Computed values

| crystal | space group | functional | V/N [Å3/atom] |
|---|---|---|---|
| As1 Fr2 Sb2 | #69 | PET-MAD-S 1.6 (machine-learned potential) | 49.6 |
| Cu2 S1 Se2 Sn1 | #36 | GGA-PBEsol | 21.7 |